Relaxed structures from a DFT study of Cr on Pt's site at the coherent twin boundary on (111) in Pt (Fm-3m)

They can include metastable forms and reference structures, such as a clean host or a free molecule. Learned potentials proposed many of the starting structures, and made any amorphous part.

A guest at one site (CrPt191, net moment 0.3 μB), relaxed in r2SCAN:
192
Lattice="8.3613 -4.8274 0 0 9.6548 0 0 0 36.4897" pbc="T T T"
Pt 5.56 -3.21 2.233
Pt 1.374 -0.793 2.199
Pt 4.167 -0.794 2.231
Pt 6.965 -0.822 2.231
Pt 0 1.586 2.199
Pt 2.801 1.617 2.233
Pt 5.59 1.615 2.231
Pt 1.396 4.006 2.231
Pt 4.194 4.034 2.231
Pt 6.988 4.034 2.199
Pt 0 6.421 2.233
Pt 2.771 6.443 2.231
Pt 6.967 -4.023 4.487
Pt 2.787 -1.609 4.509
Pt 5.57 -1.608 4.509
Pt 1.394 0.805 4.487
Pt 4.184 0.808 4.509
Pt 6.969 0.8 4.509
Pt 0 3.218 4.509
Pt 2.792 3.22 4.509
Pt 5.575 3.219 4.509
Pt 1.393 5.627 4.509
Pt 4.177 5.635 4.509
Pt 0 8.045 4.487
Pt 4.184 -2.416 6.787
Pt 6.969 -2.415 6.775
Pt 0 0 6.763
Pt 2.785 -0.001 6.775
Pt 5.574 0 6.783
Pt 1.392 2.413 6.775
Pt 4.177 2.412 6.787
Pt 6.968 2.416 6.775
Pt 0 4.831 6.787
Pt 2.787 4.827 6.783
Pt 5.576 4.827 6.775
Pt 1.393 7.243 6.775
Pt 5.575 -3.219 9.081
Pt 1.393 -0.804 9.076
Pt 4.181 -0.805 9.084
Pt 6.968 -0.804 9.084
Pt 0 1.609 9.076
Pt 2.787 1.609 9.081
Pt 5.574 1.609 9.084
Pt 1.393 4.023 9.084
Pt 4.18 4.022 9.084
Pt 6.968 4.023 9.076
Pt 0 6.437 9.081
Pt 2.788 6.436 9.084
Pt 4.181 -2.414 11.385
Pt 6.968 -2.415 11.382
Pt 0 0 11.379
Pt 2.786 0 11.382
Pt 5.574 0 11.385
Pt 1.393 2.413 11.382
Pt 4.181 2.414 11.385
Pt 6.968 2.414 11.382
Pt 0 4.827 11.385
Pt 2.787 4.827 11.385
Pt 5.575 4.827 11.382
Pt 1.393 7.242 11.382
Pt 6.968 -4.023 13.654
Pt 2.787 -1.609 13.655
Pt 5.575 -1.609 13.656
Pt 1.393 0.804 13.654
Pt 4.18 0.804 13.656
Pt 6.968 0.805 13.656
Pt 0 3.218 13.655
Pt 2.787 3.218 13.656
Pt 5.574 3.218 13.655
Pt 1.394 5.632 13.656
Pt 4.181 5.632 13.656
Pt 0 8.046 13.654
Pt 5.574 -3.218 15.931
Pt 1.393 -0.805 15.93
Pt 4.181 -0.805 15.931
Pt 6.968 -0.805 15.931
Pt 0 1.609 15.93
Pt 2.787 1.609 15.931
Pt 5.574 1.609 15.931
Pt 1.393 4.023 15.931
Pt 4.181 4.023 15.931
Pt 6.968 4.023 15.93
Pt 0 6.437 15.931
Pt 2.787 6.437 15.931
Pt 4.181 -2.414 18.208
Pt 6.968 -2.414 18.208
Pt 0 0 18.208
Pt 2.787 0 18.208
Pt 5.574 0 18.208
Pt 1.393 2.414 18.208
Pt 4.181 2.414 18.208
Pt 6.968 2.414 18.208
Pt 0 4.827 18.208
Pt 2.787 4.827 18.208
Pt 5.574 4.827 18.208
Pt 1.393 7.241 18.208
Pt 6.968 -4.023 20.486
Pt 2.787 -1.609 20.485
Pt 5.574 -1.609 20.485
Pt 1.393 0.805 20.486
Pt 4.181 0.805 20.485
Pt 6.968 0.805 20.485
Pt 0 3.218 20.485
Pt 2.787 3.218 20.485
Pt 5.574 3.218 20.485
Pt 1.393 5.632 20.485
Pt 4.181 5.632 20.485
Pt 0 8.046 20.486
Pt 5.574 -3.218 22.76
Pt 1.393 -0.804 22.762
Pt 4.18 -0.804 22.76
Pt 6.968 -0.805 22.76
Pt 0 1.609 22.762
Pt 2.787 1.609 22.76
Pt 5.575 1.609 22.76
Pt 1.394 4.022 22.76
Pt 4.181 4.023 22.76
Pt 6.968 4.023 22.762
Pt 0 6.437 22.76
Pt 2.787 6.437 22.76
Pt 4.181 -2.414 25.03
Pt 6.968 -2.414 25.033
Pt 0 0 25.036
Pt 2.786 0 25.033
Pt 5.574 0 25.03
Pt 1.393 2.413 25.033
Pt 4.181 2.414 25.03
Pt 6.968 2.415 25.033
Pt 0 4.827 25.03
Pt 2.787 4.827 25.03
Pt 5.575 4.827 25.033
Pt 1.393 7.242 25.033
Pt 6.968 -4.023 27.34
Pt 2.787 -1.609 27.335
Pt 5.574 -1.609 27.332
Pt 1.393 0.804 27.34
Pt 4.181 0.805 27.332
Pt 6.968 0.804 27.332
Pt 0 3.218 27.335
Pt 2.788 3.218 27.332
Pt 5.575 3.219 27.335
Pt 1.393 5.632 27.332
Pt 4.18 5.632 27.332
Pt 0 8.046 27.34
Pt 4.177 -2.412 29.629
Pt 6.968 -2.416 29.64
Pt 2.785 0.001 29.64
Pt 5.574 0 29.633
Pt 1.393 2.412 29.64
Pt 4.184 2.416 29.629
Pt 6.969 2.415 29.64
Pt 0 4.824 29.629
Pt 2.787 4.827 29.633
Pt 5.576 4.828 29.64
Pt 1.392 7.242 29.64
Pt 0 0 29.652
Pt 5.575 -3.219 31.907
Pt 1.394 -0.805 31.928
Pt 4.184 -0.808 31.906
Pt 6.969 -0.8 31.906
Pt 0 1.61 31.928
Pt 2.787 1.609 31.907
Pt 5.57 1.608 31.906
Pt 1.393 4.028 31.906
Pt 4.177 4.02 31.906
Pt 6.967 4.023 31.928
Pt 0 6.437 31.907
Pt 2.792 6.435 31.906
Pt 6.988 -4.034 34.217
Pt 2.801 -1.617 34.182
Pt 5.59 -1.615 34.185
Pt 1.374 0.793 34.217
Pt 4.167 0.794 34.185
Pt 6.965 0.822 34.185
Pt 0 3.234 34.182
Pt 2.771 3.212 34.185
Pt 5.56 3.21 34.182
Pt 1.396 5.649 34.185
Pt 4.194 5.621 34.185
Pt 0 8.069 34.217
Pt 4.181 -2.414 36.453
Pt 6.984 -2.442 36.453
Cr 0 0 36.453
Pt 2.754 0 36.453
Pt 5.574 0 36.453
Pt 1.377 2.385 36.453
Pt 4.181 2.414 36.453
Pt 6.984 2.442 36.453
Pt 0 4.827 36.453
Pt 2.787 4.827 36.453
Pt 5.607 4.827 36.453
Pt 1.377 7.27 36.453
